Relaxed structures from a DFT study of atomic H adsorbed on Al/Ni-terminated NiAl(110) precovered with 1.2 iPr-dad per nm²

They can include metastable forms and reference structures, such as a clean host or a free molecule. Learned potentials proposed many of the starting structures, and made any amorphous part.

A slab (Al56C16H33N4Ni56), relaxed in rev-vdW-DF2 with the first 56 atoms held:
165
Lattice="14.112 0 0 -4.704 11.6418 0 0 0 25" pbc="T T F"
Ni 0 0 6
Ni 7.056 0 6
Al 4.704 0.832 6
Al 11.76 0.832 6
Ni 2.352 1.663 6
Ni 9.408 1.663 6
Al 0 2.495 6
Al 7.056 2.495 6
Ni 4.704 3.326 6
Ni 11.76 3.326 6
Al 2.352 4.158 6
Al 9.408 4.158 6
Ni 0 4.989 6
Ni 7.056 4.989 6
Al -2.352 5.821 6
Al 4.704 5.821 6
Ni 2.352 6.652 6
Ni 9.408 6.652 6
Al 0 7.484 6
Al 7.056 7.484 6
Ni -2.352 8.316 6
Ni 4.704 8.316 6
Al 2.352 9.147 6
Al 9.408 9.147 6
Ni 0 9.979 6
Ni 7.056 9.979 6
Al -2.352 10.81 6
Al 4.704 10.81 6
Ni 3.528 0 8.037
Ni 10.584 0 8.037
Al 1.176 0.832 8.037
Al 8.232 0.832 8.037
Ni 5.88 1.663 8.037
Ni 12.936 1.663 8.037
Al 3.528 2.495 8.037
Al 10.584 2.495 8.037
Ni 1.176 3.326 8.037
Ni 8.232 3.326 8.037
Al -1.176 4.158 8.037
Al 5.88 4.158 8.037
Ni 3.528 4.989 8.037
Ni 10.584 4.989 8.037
Al 1.176 5.821 8.037
Al 8.232 5.821 8.037
Ni -1.176 6.652 8.037
Ni 5.88 6.652 8.037
Al 3.528 7.484 8.037
Al 10.584 7.484 8.037
Ni 1.176 8.316 8.037
Ni 8.232 8.316 8.037
Al -1.176 9.147 8.037
Al 5.88 9.147 8.037
Ni -3.528 9.979 8.037
Ni 3.528 9.979 8.037
Al 1.176 10.81 8.037
Al 8.232 10.81 8.037
Al 2.359 4.164 10.015
Ni 0.033 4.979 10.036
Ni 7.074 4.985 10.02
Al -2.337 5.827 10.037
Ni 2.356 6.633 10.04
Ni 9.411 6.649 10.025
Al -0.007 7.487 10.035
Al 7.051 7.478 10.042
Ni -2.358 8.31 10.011
Ni 4.7 8.31 10.007
Al 2.345 9.137 10.045
Al -2.363 10.817 10.03
Al 4.695 10.813 10.031
Ni 7.017 0.001 10.1
Ni 14.067 0.005 10.102
Al 4.693 0.826 10.126
Al 11.747 0.833 10.126
Ni 2.372 1.679 10.107
Ni 9.435 1.672 10.089
Al -0.008 2.486 10.098
Al 7.043 2.483 10.076
Ni 4.691 3.323 10.095
Ni 11.754 3.316 10.083
Al 9.411 4.172 10.054
Al 4.713 5.828 10.059
Al 9.398 9.143 10.051
Ni 7.067 10.015 10.15
Ni 0.013 10.011 10.153
Ni -3.522 9.945 11.937
Ni 3.533 9.94 11.934
Ni 8.24 3.349 11.975
Ni 1.246 3.392 12.011
Ni 3.507 4.999 11.986
Ni 10.618 5.041 11.955
Ni -1.176 6.656 11.985
Ni 5.903 6.654 11.995
Ni 1.171 8.289 11.951
Ni 8.225 8.268 11.953
Al 8.228 0.844 12.122
Al 1.152 0.852 12.126
Ni 5.907 1.638 12.098
Ni 12.928 1.629 12.104
Al -1.129 4.21 12.091
Al 5.928 4.217 12.093
Al -1.203 9.073 12.133
Al 5.854 9.071 12.128
Ni -1.269 11.521 12.06
Ni 5.799 11.525 12.055
Al 3.538 2.532 12.164
Al 10.549 2.609 12.201
Al 8.257 5.813 12.198
Al 1.154 5.877 12.158
Al 3.535 7.482 12.168
Al 10.582 7.488 12.176
Al 1.27 10.767 12.37
Al 8.327 10.756 12.37
H 2.281 4.318 12.968
N 11.579 1.849 13.649
N 4.533 1.847 13.654
C 3.774 0.636 13.971
C 10.816 0.644 13.967
N 0.863 10.629 14.291
N 7.895 10.619 14.284
H 5.246 3.644 14.399
H 12.347 3.622 14.398
H 1.771 8.77 14.421
H 8.787 8.752 14.409
H 2.825 0.864 14.483
H 9.866 0.874 14.476
C -0.33 11.119 14.572
C 6.701 11.116 14.555
C 4.911 2.68 14.839
C 11.962 2.677 14.838
H 3.423 10.528 14.928
H -0.176 1.79 15.012
H 6.924 1.876 14.96
H -3.669 10.492 14.965
H 9.947 3.477 15.099
C 1.483 9.577 15.125
C 8.493 9.552 15.118
H 2.864 3.378 15.171
H -0.959 10.6 15.312
H 6.06 10.594 15.282
C 6.079 2.102 15.628
C 13.087 2.059 15.66
C 3.721 2.996 15.748
C 10.761 3.051 15.708
H -0.325 8.508 15.72
H 6.667 8.489 15.667
C 2.776 10.131 15.728
C 9.779 10.091 15.749
H 5.785 1.177 16.148
C 7.557 8.929 16.144
H 12.745 1.154 16.184
C 0.57 8.96 16.175
H 3.325 9.33 16.248
H 3.396 2.11 16.315
H 10.37 2.183 16.262
H 10.313 9.28 16.269
H -0.677 2.778 16.418
H 6.415 2.825 16.388
H 11.066 3.807 16.448
H 2.567 10.94 16.445
H 4.013 3.767 16.476
H 9.562 10.893 16.471
H 8.093 8.116 16.655
H 1.12 8.159 16.689
H 7.233 9.649 16.912
H 0.253 9.69 16.939

A slab (Al56C16H33N4Ni56), relaxed in rev-vdW-DF2 with the first 56 atoms held:
165
Lattice="14.112 0 0 -4.704 11.6418 0 0 0 25" pbc="T T F"
Ni 0 0 6
Ni 7.056 0 6
Al 4.704 0.832 6
Al 11.76 0.832 6
Ni 2.352 1.663 6
Ni 9.408 1.663 6
Al 0 2.495 6
Al 7.056 2.495 6
Ni 4.704 3.326 6
Ni 11.76 3.326 6
Al 2.352 4.158 6
Al 9.408 4.158 6
Ni 0 4.989 6
Ni 7.056 4.989 6
Al -2.352 5.821 6
Al 4.704 5.821 6
Ni 2.352 6.652 6
Ni 9.408 6.652 6
Al 0 7.484 6
Al 7.056 7.484 6
Ni -2.352 8.316 6
Ni 4.704 8.316 6
Al 2.352 9.147 6
Al 9.408 9.147 6
Ni 0 9.979 6
Ni 7.056 9.979 6
Al -2.352 10.81 6
Al 4.704 10.81 6
Ni 3.528 0 8.037
Ni 10.584 0 8.037
Al 1.176 0.832 8.037
Al 8.232 0.832 8.037
Ni 5.88 1.663 8.037
Ni 12.936 1.663 8.037
Al 3.528 2.495 8.037
Al 10.584 2.495 8.037
Ni 1.176 3.326 8.037
Ni 8.232 3.326 8.037
Al -1.176 4.158 8.037
Al 5.88 4.158 8.037
Ni 3.528 4.989 8.037
Ni 10.584 4.989 8.037
Al 1.176 5.821 8.037
Al 8.232 5.821 8.037
Ni -1.176 6.652 8.037
Ni 5.88 6.652 8.037
Al 3.528 7.484 8.037
Al 10.584 7.484 8.037
Ni 1.176 8.316 8.037
Ni 8.232 8.316 8.037
Al -1.176 9.147 8.037
Al 5.88 9.147 8.037
Ni -3.528 9.979 8.037
Ni 3.528 9.979 8.037
Al 1.176 10.81 8.037
Al 8.232 10.81 8.037
Al 2.357 4.175 10.049
Ni 0.017 4.989 10.029
Ni 7.079 4.979 10.021
Al -2.334 5.828 10.015
Al 4.719 5.832 10.041
Ni 2.353 6.649 10.027
Ni 9.424 6.647 10.038
Al 7.051 7.475 10.035
Ni -2.36 8.303 10.021
Ni 4.697 8.316 10.007
Al 9.391 9.148 10.047
Al -2.358 10.816 10.028
Al 4.694 10.819 10.031
Al 4.691 0.829 10.12
Al 11.743 0.836 10.118
Ni 2.381 1.675 10.091
Ni 9.431 1.678 10.093
Al -0.01 2.473 10.072
Al 7.042 2.479 10.081
Ni 4.698 3.317 10.08
Ni 11.745 3.331 10.097
Al 9.415 4.178 10.069
Al -0.01 7.474 10.054
Al 2.338 9.138 10.056
Ni 0.01 10.01 10.149
Ni 2.308 11.64 10.105
Ni 9.364 11.638 10.108
Ni 7.063 10.013 10.155
Ni 3.541 9.947 11.936
Ni -3.513 9.961 11.936
Ni 1.209 3.341 11.97
Ni 8.234 3.347 11.98
Ni 3.568 5.038 11.956
Ni 10.68 5.075 11.997
Ni -1.198 6.611 12.036
Ni 5.895 6.652 11.986
Ni 1.16 8.256 11.961
Ni 8.201 8.263 11.951
Al 1.165 0.849 12.126
Al 8.219 0.848 12.127
Ni 5.874 1.618 12.097
Ni 12.927 1.613 12.095
Al -1.081 4.151 12.064
Al 5.929 4.212 12.094
Al 10.541 7.546 12.137
Al -1.198 9.07 12.125
Al 5.848 9.073 12.131
Ni -1.247 11.532 12.055
Ni 5.803 11.533 12.056
Al 3.505 2.603 12.201
Al 10.546 2.614 12.197
Al 1.204 5.807 12.2
Al 8.254 5.809 12.19
Al 3.53 7.485 12.174
Al 1.273 10.748 12.371
Al 8.328 10.75 12.373
H 11.597 6.087 12.986
N 4.535 1.846 13.649
N 11.585 1.854 13.641
C 3.772 0.642 13.971
C 10.819 0.654 13.968
N 0.85 10.617 14.287
N 7.892 10.621 14.286
H 5.308 3.62 14.392
H 12.372 3.626 14.376
H 1.741 8.75 14.419
H 8.77 8.746 14.421
H 2.821 0.872 14.478
H 9.869 0.888 14.476
C -0.34 11.117 14.564
C 6.699 11.123 14.553
C 4.922 2.676 14.835
C 11.981 2.686 14.823
H 3.404 10.492 14.942
H -0.16 1.792 14.991
H 6.897 1.791 15.006
H -3.671 10.476 14.961
H 2.91 3.479 15.098
H 9.973 3.499 15.092
C 1.456 9.557 15.123
C 8.484 9.554 15.125
H -0.978 10.6 15.298
H 6.053 10.602 15.277
C 13.107 2.066 15.641
C 6.049 2.06 15.655
C 3.724 3.054 15.707
C 10.788 3.073 15.698
H -0.366 8.502 15.703
H 6.652 8.507 15.687
C 2.749 10.099 15.737
C 9.776 10.087 15.749
H 5.708 1.155 16.181
H 12.762 1.163 16.169
C 0.53 8.945 16.166
C 7.546 8.945 16.157
H 3.333 2.188 16.264
H 10.396 2.21 16.259
H 3.287 9.292 16.259
H 10.303 9.277 16.276
H -0.651 2.785 16.396
H 6.399 2.78 16.411
H 4.032 3.811 16.444
H 11.102 3.83 16.432
H 2.54 10.909 16.453
H 9.566 10.898 16.465
H 1.07 8.136 16.679
H 8.078 8.134 16.675
H 0.214 9.674 16.93
H 7.227 9.675 16.92

A slab (Al56C16H33N4Ni56), relaxed in rev-vdW-DF2 with the first 56 atoms held:
165
Lattice="14.112 0 0 -4.704 11.6418 0 0 0 25" pbc="T T F"
Ni 0 0 6
Ni 7.056 0 6
Al 4.704 0.832 6
Al 11.76 0.832 6
Ni 2.352 1.663 6
Ni 9.408 1.663 6
Al 0 2.495 6
Al 7.056 2.495 6
Ni 4.704 3.326 6
Ni 11.76 3.326 6
Al 2.352 4.158 6
Al 9.408 4.158 6
Ni 0 4.989 6
Ni 7.056 4.989 6
Al -2.352 5.821 6
Al 4.704 5.821 6
Ni 2.352 6.652 6
Ni 9.408 6.652 6
Al 0 7.484 6
Al 7.056 7.484 6
Ni -2.352 8.316 6
Ni 4.704 8.316 6
Al 2.352 9.147 6
Al 9.408 9.147 6
Ni 0 9.979 6
Ni 7.056 9.979 6
Al -2.352 10.81 6
Al 4.704 10.81 6
Ni 3.528 0 8.037
Ni 10.584 0 8.037
Al 1.176 0.832 8.037
Al 8.232 0.832 8.037
Ni 5.88 1.663 8.037
Ni 12.936 1.663 8.037
Al 3.528 2.495 8.037
Al 10.584 2.495 8.037
Ni 1.176 3.326 8.037
Ni 8.232 3.326 8.037
Al -1.176 4.158 8.037
Al 5.88 4.158 8.037
Ni 3.528 4.989 8.037
Ni 10.584 4.989 8.037
Al 1.176 5.821 8.037
Al 8.232 5.821 8.037
Ni -1.176 6.652 8.037
Ni 5.88 6.652 8.037
Al 3.528 7.484 8.037
Al 10.584 7.484 8.037
Ni 1.176 8.316 8.037
Ni 8.232 8.316 8.037
Al -1.176 9.147 8.037
Al 5.88 9.147 8.037
Ni -3.528 9.979 8.037
Ni 3.528 9.979 8.037
Al 1.176 10.81 8.037
Al 8.232 10.81 8.037
Al 4.699 0.832 10.031
Al 11.741 0.832 10.043
Al 4.703 5.835 10.046
Ni 2.371 6.648 10.019
Ni 9.433 6.649 10.024
Al 0.019 7.495 10.044
Al 7.081 7.485 10.034
Ni -2.343 8.308 10.024
Ni 4.714 8.323 10.039
Al 9.409 9.146 10.034
Ni 0.003 9.976 10.01
Ni 7.04 9.979 10.022
Al -2.359 10.801 10.049
Al 4.691 10.806 10.007
Ni 0.011 0.038 10.149
Ni 9.356 1.646 10.132
Ni 2.307 1.662 10.101
Al -0.018 2.493 10.132
Al 7.04 2.499 10.129
Ni 4.723 3.329 10.086
Ni 11.784 3.331 10.093
Al 2.336 4.144 10.077
Al 9.394 4.137 10.078
Ni -0.009 4.979 10.082
Ni 7.046 4.984 10.083
Al -2.347 5.831 10.054
Al 2.357 9.147 10.054
Ni 7.078 0.038 10.175
Ni 5.915 6.681 11.947
Ni -1.167 11.602 11.935
Ni 3.534 5.012 11.97
Ni 10.593 5.006 11.975
Ni -1.137 6.696 11.955
Ni 1.202 8.315 11.993
Ni 8.282 8.312 11.984
Ni -3.528 9.924 11.95
Ni 3.575 9.961 11.974
Ni 5.833 11.567 11.961
Ni 5.787 1.55 12.062
Ni 12.84 1.539 12.066
Al 3.508 2.51 12.123
Al 10.566 2.506 12.129
Ni 1.182 3.299 12.097
Ni 8.235 3.313 12.107
Al 1.228 5.875 12.094
Al 8.287 5.874 12.093
Al 5.946 9.079 12.136
Al 1.161 10.732 12.136
Al 8.217 10.735 12.121
Al -1.21 4.263 12.199
Al 5.84 4.262 12.185
Al 3.557 7.473 12.188
Al 10.625 7.47 12.201
Al -1.162 9.145 12.174
Al 1.271 0.776 12.363
Al 8.278 0.83 12.407
H 4.894 10.553 12.893
N -0.173 3.51 13.645
N 6.865 3.538 13.646
C 6.09 2.341 13.964
C 13.176 2.307 13.969
N 0.85 0.642 14.278
N 7.87 0.687 14.337
H 0.592 5.287 14.39
H 7.598 5.33 14.384
H -2.97 10.412 14.404
H 12.229 2.537 14.483
H 5.135 2.582 14.459
C -0.345 1.136 14.552
C 6.67 1.183 14.582
H 3.933 10.412 14.642
H 10.457 0.452 14.823
C 0.211 4.341 14.832
C 7.231 4.379 14.83
H 3.405 0.505 14.924
H 2.189 3.464 15.001
H 9.223 3.535 15.008
H -1.805 5.136 15.098
H 5.201 5.14 15.087
C -3.251 11.219 15.11
C 3.764 11.323 15.245
H 13.129 0.612 15.28
H 6.023 0.68 15.317
C 2.751 0.114 15.72
C 9.836 0.199 15.699
C 1.34 3.727 15.65
C 8.369 3.79 15.655
C -0.988 4.715 15.706
C 6.024 4.738 15.699
H 9.04 10.166 15.694
H 1.952 10.445 16.104
H 1.003 2.819 16.173
H 8.045 2.881 16.185
C -4.175 10.609 16.154
H -1.417 10.947 16.241
H 9.729 1.1 16.322
H -1.374 3.847 16.264
H 5.653 3.868 16.263
H 5.656 11.066 16.281
H 2.547 0.924 16.438
H 1.686 4.446 16.41
H 8.703 4.52 16.408
H -0.682 5.474 16.442
H 6.316 5.507 16.43
C 2.892 10.917 16.427
H -3.635 9.801 16.668
H -4.488 11.34 16.918
H 3.442 10.178 17.026
H 7.358 0.129 17.082
